DFT results

In experiments on AcOF (CaF2 type, Fm-3m), the density is 8.28 g/cm³ (X-ray density from lattice constants, X-ray diffraction). According to r2SCAN+D4, AcOF (space group R-3m) has a density of 8.28 g/cm³. At the rev-vdW-DF2 level, Ca1 I6 Pb2 (space group I4̄m2) shows a density of 4.73 g/cm³ and an energy above competing phases of 162 meV/atom. At the r2SCAN+rVV10 level, TlPO3 (space group P21) shows a density of 5.85 g/cm³, an energy above competing phases of 18 meV/atom and a cohesive energy of 4.88 eV/atom. At the r²SCAN level, F5 K1 Pb2 (space group Imm2) shows a density of 5.74 g/cm³, an energy above competing phases of 24 meV/atom and a cohesive energy of 3.97 eV/atom.